HfWMo2N4 (P3m1) (at 5 GPa) was studied in r²SCAN, where its density of states within about 0.2 eV of the Fermi level equals 0.340 states/eV per atom.
Within PBE, Ta2Nb2CN3 (P-6m2, hexagonal) is found to have a volume of 11.1 Å³ per atom.